Calculations on OSiO adsorbed on CsCl-type RuSi(110) with Ru/Si termination with RPBE//rev-vdW-DF2 (remark: the same calculation in rev-vdW-DF2 missed its lab check; the surface itself rearranges; a pose that displaces a surface atom is lower) yield an E_form (ref. H2O(g), SiH4(g), H2(g)) of -0.85 eV.
With RPBE//rev-vdW-DF2, we obtain for c-C(C)CCHCHCHCH/Mo(110) (remark: the same calculation in rev-vdW-DF2 missed its lab check) an E_form using CH4 gas and H2 gas as references of 8.44 eV.
Calculations on interstitial O near the interface of HfO2/SiO2 on Si(001) (0.6 Å into the Si from interface 1, the upper (001) face of Si against SiO2, bonded to 2 Si at charge 0, bonded to 2 Si at charge -2, Fermi level at the VBM of Si, against O2 molecules) with hybrid DFT (HSE06) (remark: one site in one model; not converged with the cell's size; not checked against measurements) yield a formation energy, charge state 0 of -4.43 eV.
With RPBE//rev-vdW-DF2, we obtain for Ru(tmm)(CO)2 adsorbed on Ru(10-11) (tmm: trimethylenemethane) (remark: the same calculation in rev-vdW-DF2 missed its lab check) a formation energy ΔEf with respect to solid ruthenium and gaseous CH4, H2O and H2 of 7.29 eV.
Calculations on N on O's site in amorphous In-Ga-Zn oxide (In:Ga:Zn = 3:1:2) (at an O site originally bonded to Ga at 1.80 Å, In at 2.07 Å, In at 2.24 Å, Fermi level at the conduction band minimum, against ½N2 and ½O2) with DFT (r2SCAN) (remark: a learned potential made the glass; not checked against measurements, and a related check on crystals missed; a single hole may be bound too weakly; one site in one model) yield a formation energy of the defect in the 0 charge state of 4.56 eV.
Calculations on substitutional F on the O site in amorphous In-Zn-O (In:Zn = 5:1) (at an O site originally bonded to Zn at 1.86 Å, Zn at 1.98 Å, In at 2.04 Å, Fermi level at the conduction band minimum, against ½F2 and ½O2) with HISS (remark: a learned potential made the glass; not checked against measurements; one site in one model) yield a formation energy of the defect in the +1 charge state of -1.43 eV.
Calculations on Al(CH3)3F on Al-terminated RuAl(100) with 16.7 F atoms per nm² preadsorbed (1.07 nm² cell) with optB88-vdW//rev-vdW-DF2 (remark: the same calculation in rev-vdW-DF2 missed its lab check on clean surfaces; the surface itself rearranges; an adsorbed state may be short-lived; the search may have missed a lower arrangement of the layer) yield a formation energy ΔEf with respect to solid aluminum and gaseous CH4, HF and H2 of 0.35 eV.
Calculations on substitutional N on the O site in amorphous Ga-Zn-O (Ga:Zn = 1:2) (at an O site originally bonded to Ga at 1.83 Å, Ga at 1.85 Å, Zn at 1.99 Å, Fermi level at the conduction band minimum, against ½N2 and ½O2) with hybrid DFT (HSE06) (remark: a learned potential made the glass; not checked against measurements, and a related check on crystals missed; a single hole may be bound too weakly; one site in one model) yield a formation energy of the defect in the 0 charge state of 4.76 eV.
Calculations on substitutional Cl on the O site in amorphous Ga-Zn-O (Ga:Zn = 1:1) (at an O site originally bonded to Ga at 1.83 Å, Ga at 1.84 Å, Zn at 1.98 Å, Fermi level at the conduction band minimum, against ½Cl2 and ½O2) with HSE06 (relaxed in HSE06) (remark: a learned potential made the glass; not checked against measurements; one site in one model; the ion has left its site, so it's more like an interstitial near a neutral vacancy) yield a formation energy of the defect in the -1 charge state of 2.86 eV.
Calculations on chain-C6 adsorbed on Ir(111) (chain-C6: a chain of bare carbon atoms) with RPBE//rev-vdW-DF2 (remark: the same calculation in rev-vdW-DF2 missed its lab check) yield an E_form using CH4 gas and H2 gas as references of 12.00 eV.
With optB88-vdW//rev-vdW-DF2, we obtain for CNH on the Si-terminated (110) surface of Mo3Si (remark: the same calculation in rev-vdW-DF2 missed its lab check) an E_form (ref. CH4(g), NH3(g), H2(g)) of 1.99 eV.
Calculations on near-interface N vacancy in Si3N4/Si(001) (3.2 Å into the amorphous Si3N4 from interface 1, at a site bonded to 3 Si, Fermi level at the VBM of Si, against N2 molecules) with HISS (remark: one site in one model; the defect moves or rebonds away from this site; not checked against measurements) yield a formation energy, charge state -1 of 4.11 eV.
With DFT (r2SCAN), we obtain for substitutional F on the O site in amorphous In-Zn-O (In:Zn = 2:1) (at an O site originally bonded to In at 2.11 Å, In at 2.14 Å, In at 2.16 Å, Zn at 2.39 Å, Fermi level at the conduction band minimum, against ½F2 and ½O2) (remark: a learned potential made the glass; not checked against measurements; one site in one model) a formation energy of the defect in the +1 charge state of -2.23 eV.
With DFT (r2SCAN), we obtain for near-interface oxygen vacancy in a-SiO2/a-InGaZnO4, structural model 2 (5.2 Å into the amorphous InGaZnO4 from interface 1, at a site bonded to 1 Ga + 1 In + 2 Zn, Fermi level at the VBM of amorphous InGaZnO4, against O2 molecules) (remark: one site in one model; not checked against measurements) a formation energy, charge state 0 of 3.80 eV.
With r²SCAN+rVV10//rev-vdW-DF2, we obtain for CH3NCC(CH2)O adsorbed at the Ni-terminated (100) face of δ-Ni2Si, with axes b < a < c (remark: the same calculation in rev-vdW-DF2 missed its lab check) a ΔEf [CH4(g)/H2O(g)/NH3(g)/H2(g) reference] of 5.18 eV.
Calculations on the N_O defect in a-In-Ga-Zn-O with a cation ratio of In:Ga:Zn = 5:1:3 (mean over sites, Fermi level at the conduction band minimum, against ½N2 and ½O2) with DFT (r2SCAN) (remark: a learned potential made the glass; not checked against measurements, and a related check on crystals missed) yield a formation energy of the defect in the +1 charge state of 5.17 eV and a formation energy of the defect in the -1 charge state of 4.37 eV.